| Crystal | Symmetry | Case | Method | Remark | Result | expt. |
|---|---|---|---|---|---|---|
| BiAsO4 | Cmmm, no. 65 | using the BiNbO4 cell parameters | DFT-r2SCAN | - | calculated band gap 0.00 eV | - |
| ordered Hf0.25Ti0.75O2 | Cmmm, no. 65 | (001)-plane biaxial strain: +0.5% | DFT-PBEsol | without LO-TO splitting | highest zone-center phonon frequency 789 cm-1 | - |
| Cu3Ba3SiGe2 | R32, no. 155 | - | SevenNet-0 (machine-learned potential) | - | elastic constant C44 16.76 GPa; Poisson's ratio (Hill average) 0.323; longitudinal speed of sound in a polycrystal 3.431 km/s; transverse speed of sound in a polycrystal 1.754 km/s; elastic Debye temperature 196.0 K | - |
| NaCl-type MgTe | - | - | DFT-r2SCAN | - | bulk modulus 51 GPa | - |
| MoTiSr2O6 | I4/m, no. 87 | (110)-plane biaxial strain: +2%, cell clamped out of plane | DFT-PBEsol | - | net magnetic moment 0.00 μB/atom | - |
| Mo2HfN3 | P-6m2, no. 187 | (0001)-plane biaxial strain: -2.4% | DFT-PBEsol | - | volume 10.0 Å³/atom | - |
| V2Cu2MnO8 | P-1, no. 2 | - | DFT-r2SCAN | - | largest spin moment on one atom 4.380 μB | - |
| SnO | - | 2D sheet, +1% in-plane biaxial strain | DFT-PBE | doubtful: the differences between the cells may be largely numerical noise or rounding; without LO-TO splitting | highest zone-center phonon frequency 556 cm-1 | - |
| Cs2Zn3N2S | P6/mmm | - | DFT (LDA) | - | volume 27.2 Å³/atom | - |
| Al2AgCo | P4/mmm, no. 123 | (001)-plane biaxial strain: -3%, cell clamped out of plane | DFT-PBE | - | net magnetic moment 0.10 μB/atom | - |
| cubic perovskite AlYO3 | - | - | DFT-HSE06 | - | calculated band gap 4.38 eV | - |
| L10 PdPt | P4/mmm | - | DFT-PBE | - | volume 15.4 Å³/atom | - |
| hexagonal Ge2Bi2Te5 | P-3m1 | - | HSE06@PBE | - | calculated band gap 0.97 eV | - |
| CoMnSeTe | - | 2D sheet | DFT-PBE | doubtful | mean distance to the nearest neighbour 2.429 Å; height between the outermost atoms 3.135 Å; lattice constant a 3.785 Å; lattice constant b 3.871 Å; mean distance from the Mn site to its 8 nearest neighbours 2.593 Å | - |
| Mn5NaF12 | Cmmm, no. 65 | - | PBE+U | - | lattice constant a 6.921 Å; lattice constant b 7.072 Å; lattice constant c 9.964 Å | - |
| ordered In0.5Ga0.5AlO3 | Pm, no. 6 | - | RPBE | doubtful: it includes the strain energy of another functional's geometry | formation energy -2.02 eV/atom | - |
| SrO | P4/nmm, no. 129 | - | rev-vdW-DF2 | - | density 5.165 g/cm³; mean distance to the nearest neighbour 2.452 Å; lattice constant a 4.429 Å; lattice constant c 3.396 Å; mean distance from the Sr site to its 4 nearest neighbours 2.452 Å | SrO (Fm-3m): density 4.9 g/cm³ |
| Sn3CO8 | P3m1, no. 156 | - | MACE-MPA-0 (machine-learned potential) | - | formation energy -1.12 eV/atom | - |
| Al2Cd3O6 | R3m, no. 160 | - | MACE-MPA-0 (machine-learned potential) | - | lowest optical phonon at the zone centre (negative if imaginary) 22.05 cm⁻¹ | - |
| Pb2ZrTiO6 | P4mm | -3% biaxial strain in the (001) plane, other dimensions held | revPBE | doubtful: it includes the strain energy of another functional's geometry | energy relative to the unstrained cell 37.14 meV/atom | - |
| SnC7 | P-6m2 | - | DFT (LDA) | - | calculated band gap 0.00 eV | - |
| vacancy-ordered double perovskite HfCs2I6 | - | (110)-plane biaxial strain: +2% | RPBE | - | energy relative to the unstrained cell 0.907 meV/atom; mean in-plane stress, positive in tension 0.137 GPa | - |
| SnSi5 | P3m1, no. 156 | - | DFT-PBE | - | density 3.151 g/cm³; mean distance to the nearest neighbour 2.401 Å; lattice constant a 4.001 Å; lattice constant c 9.850 Å; mean distance from the Sn site to its 4 nearest neighbours 2.550 Å | - |
| ordered Hf0.5Zr0.5Se2 | I-4m2, no. 119 | at p = 3 GPa | DFT-PBE | - | volume 24.9 Å³/atom | - |